* dehydrated surface of amorphous SiO2 bearing strained, exposed Si centers and 1.4 free OH groups per square nanometer, GeCl4 adsorbed, A = 1.45 nm² per cell: transition-state theory on optB88-vdW//r2SCAN+rVV10 (remark: not checked against measurements; one patch of a glass that a learned potential made; the slab has a lower form) Arrhenius parameter Ea of molecular desorption at 250 °C 0.63 eV, log10 of the first-order rate constant for molecular desorption in s⁻¹ at 150 °C 8.5, log10 of the first-order rate constant for molecular desorption in s⁻¹ at 250 °C 9.9, log10 of the first-order rate constant for molecular desorption in s⁻¹ at 350 °C 10.9, log10 of the first-order rate constant for molecular desorption in s⁻¹ at 450 °C 11.6
* amorphous Si3N4 film surface with NH2 and NH site densities of 4.3 and 4.3 nm⁻², respectively, MoCl5 adsorbed on a full inhibitor layer of CF3C2H4SH (bound by CF3C2H4SH + NH2* → C3H4SF3* + NH3; 3.4 per nm²), less one molecule per cell,, A = 1.16 nm² per cell: transition-state theory on HSE06-D3(BJ)//r2SCAN+rVV10 (remark: not checked against measurements; one patch of a glass that a learned potential made; the reference layer relaxed to a lower form; the slab has a lower form; with estimated vibrations) Arrhenius parameter Ea of molecular desorption at 400 °C 1.08 eV, log10 of the first-order rate constant for molecular desorption in s⁻¹ at 250 °C 7.9, log10 of the first-order rate constant for molecular desorption in s⁻¹ at 400 °C 10.2, log10 of the first-order rate constant for molecular desorption in s⁻¹ at 550 °C 11.7